Computed values

Task: estimate the DFT (r2SCAN) result for hexagonal Nb₂Fe₃Al [P6₃/mmc, no. 194].
Answer: principal EFG component V_zz at the Al site -1.46 ×10²¹ V/m², EFG asymmetry parameter η at the Al site 0.00, absolute value of the nuclear quadrupole coupling constant of aluminum 5.17 MHz and highest zero-field quadrupole resonance frequency of the Al nuclei 1.55 MHz

Q: What does r2SCAN+U give for Ba4LaMn3O12 [R-3m]?
A: The principal EFG component V_zz at the La site is -14.9 ×10²¹ V/m², the EFG asymmetry parameter η at the La site is 0.00, the absolute value of the nuclear quadrupole coupling constant of lanthanum is 74.2 MHz and the highest zero-field quadrupole resonance frequency of the La nuclei is 15.9 MHz.

Q: What does r2SCAN+rVV10 give for rhombohedral Li₂TlScCl₆ [R-3, no. 148]?
A: The principal EFG component V_zz at the Li site is 0.006 ×10²¹ V/m², the EFG asymmetry parameter η at the Li site is 0.00, the absolute value of the nuclear quadrupole coupling constant of lithium is 0.0060 MHz, the highest zero-field quadrupole resonance frequency of the Li nuclei is 0.003 MHz, the principal EFG component V_zz at the Tl site is -9.41 ×10²¹ V/m² and the EFG asymmetry parameter η at the Tl site is 0.00.

Task: estimate the r2SCAN+rVV10 result for La4PtAsS2 [P2/m].
Answer: principal EFG component V_zz at the As site 1.42 ×10²¹ V/m², EFG asymmetry parameter η at the As site 0.75, absolute value of the nuclear quadrupole coupling constant of arsenic 10.7 MHz and highest zero-field quadrupole resonance frequency of the As nuclei 5.82 MHz